{"formula": "MoNiMn₂O₆", "sg": "R3, No. 146", "xc": "r²SCAN-L", "remark": "doubtful: it includes the strain energy of another functional's geometry", "formation energy per atom [eV atom⁻¹]": -1.73}
{"formula": "SnZn₆SSe₆", "sg": "R3m, No. 160", "xc": "r²SCAN+rVV10", "formation energy per atom [eV atom⁻¹]": -0.56}